Calculated properties

| formula | case | method | remark | result |
|---|---|---|---|---|
| dissociation of adsorbed CH2N(CH2)CH2 into adsorbed CH2NCH2 and CH2 on Al/Cu-terminated η2-CuAl(001) (axis setting b < c < a) | - | harmonic transition-state theory on optB88-vdW//rev-vdW-DF2 | the same calculation in rev-vdW-DF2 missed its lab check on barriers; a much lower path may exist | log10 k_fwd (s⁻¹) at 200 °C -2.8; log10 k_fwd (s⁻¹) at 300 °C 0.0; log10 k_fwd (s⁻¹) at 400 °C 2.0; log10 of the reverse rate coefficient in s⁻¹ per surface site at 300 °C, for unit coverages of the reacting species -7.0 |
| decomposition SiCl3OCH(CH3)2* → CH3CH(CH3)O* + SiCl3* on Si/Ti-terminated C54-structured TiSi2(131) (axes a < b < c) | - | harmonic transition-state theory on optB88-vdW//rev-vdW-DF2 | the same calculation in rev-vdW-DF2 missed its lab check on barriers; the path may rise further; a lower path, on which other bonds change too, may exist; only an estimate, as no saddle converged; further bonds break past the saddle | log10 k_fwd (s⁻¹) at 200 °C 2.1; log10 k_fwd (s⁻¹) at 300 °C 3.8; log10 k_fwd (s⁻¹) at 400 °C 5.0; log10 of the reverse rate coefficient in s⁻¹ per surface site at 300 °C, for unit coverages of the reacting species -12.7; log₁₀ of the surface reaction probability per collision from the gas phase at 300 °C -2.9 |
| RhCl(PF3)2* + Al* → Rh(PF3)2* + AlCl* on Rh(100) | - | harmonic transition-state theory on r2SCAN+rVV10//rev-vdW-DF2 | the same calculation in rev-vdW-DF2 missed its lab check on barriers; a bond is so stretched that an adsorbate may be little more than its pieces; the barrier may be far too high, as the path may not begin at the reactant's lowest pose | 200 °C forward rate constant per site at unit coverages, log10(k/s⁻¹) 5.6; 300 °C forward rate constant per site at unit coverages, log10(k/s⁻¹) 6.8; 400 °C forward rate constant per site at unit coverages, log10(k/s⁻¹) 7.6 |
| reaction Ir(EtCp)(chd)* → Ir(EtCp)* + chd* on Ir(211) precovered with 5.5 H per nm² | 1.82 nm² cell, chd: 1,3-cyclohexadiene | harmonic transition-state theory on RPBE//rev-vdW-DF2 | an adsorbate's ring lies on the surface, and has nearly left its metal; DFT didn't follow the whole path; the saddle is mainly another motion than the bond's breaking; may be too fast, as any rise to the separated fragments isn't counted | log10 k_fwd (s⁻¹) at 200 °C -1.4; log10 k_fwd (s⁻¹) at 300 °C 1.3; log10 k_fwd (s⁻¹) at 400 °C 3.1 |
| reaction Ru(EtCp)(dmpd)* → Ru(CH3C(CH2)CHC(CH2)CH2)(EtCp)* + H* on Ru(10-15) precovered with 5.9 NH per nm² | 1.69 nm² cell, dmpd: 2,4-dimethylpentadienyl | harmonic transition-state theory on rev-vdW-DF2 | this method missed its lab check on clean surfaces' barriers; the layer rearranges into a higher form than its reference, and a lower one may exist; the barrier may be far too high, as the path may not begin at the reactant's lowest pose; the search may have missed a lower arrangement of the layer; may be too fast, as any rise to the separated fragments isn't counted | log10 k_fwd (s⁻¹) at 200 °C 0.0; log10 k_fwd (s⁻¹) at 300 °C 2.2; log10 k_fwd (s⁻¹) at 400 °C 3.7 |
| elementary step Al(CH3)2Cl* + RuCl2(CO)3* → Al(CH3)2Cl2* + RuCl(CO)3* on Al/Ru-terminated RuAl(110) | - | harmonic transition-state theory on RPBE//rev-vdW-DF2 | a lower minimum lies just before the saddle; only an estimate, as no saddle converged; further bonds break past the saddle | 200 °C forward rate constant per site at unit coverages, log10(k/s⁻¹) 9.8; 300 °C forward rate constant per site at unit coverages, log10(k/s⁻¹) 10.1; 400 °C forward rate constant per site at unit coverages, log10(k/s⁻¹) 10.4 |
| reaction MoCpCl* → MoCl* + (Cp)* on Mo(110) | - | harmonic transition-state theory on rev-vdW-DF2 | this method missed its lab check on barriers; an adsorbate's ring lies on the surface, and has nearly left its metal | log10 k_fwd (s⁻¹) at 200 °C 7.7; log10 k_fwd (s⁻¹) at 300 °C 8.6; log10 k_fwd (s⁻¹) at 400 °C 9.3 |
| bond-breaking step that turns adsorbed SiHI2 into adsorbed SiHI plus iodine adatom on Co/Si-terminated CoSi2(110) | - | harmonic transition-state theory on RPBE//rev-vdW-DF2 | - | log10 k_fwd (s⁻¹) at 200 °C 11.2; log10 k_fwd (s⁻¹) at 300 °C 11.4; log10 k_fwd (s⁻¹) at 400 °C 11.6; log10 of the reverse rate coefficient in s⁻¹ per surface site at 300 °C, for unit coverages of the reacting species 10.0 |
| reaction Al(CH3CH(CH2)CH3)2* + Ni(tmeda)Cl2* → Al(CH3CH(CH2)CH3)2Cl* + Ni(tmeda)Cl* on Al-terminated NiAl(100) | tmeda: tetramethylethylenediamine | harmonic transition-state theory on rev-vdW-DF2 | this method missed its lab check on barriers; the saddle has no imaginary mode on a rigid slab; the barrier may be far too high, as the path may not begin at the reactant's lowest pose | 200 °C forward rate constant per site at unit coverages, log10(k/s⁻¹) 3.3; 300 °C forward rate constant per site at unit coverages, log10(k/s⁻¹) 5.3; 400 °C forward rate constant per site at unit coverages, log10(k/s⁻¹) 6.6; log10 of the reverse rate coefficient in s⁻¹ per surface site at 300 °C, for unit coverages of the reacting species 4.4 |
| CH2CCHCCH2(ads) → CH2CCHCCH(ads) + H(ads) on NiSi(010) (Ni/Si termination, b < a < c) | - | harmonic transition-state theory on rev-vdW-DF2 | this method missed its lab check on barriers; the barrier may be too low, as DFT didn't follow the whole path | log10 k_fwd (s⁻¹) at 200 °C 1.0; log10 k_fwd (s⁻¹) at 300 °C 3.1; log10 k_fwd (s⁻¹) at 400 °C 4.6; log10 of the reverse rate coefficient in s⁻¹ per surface site at 300 °C, for unit coverages of the reacting species 3.5 |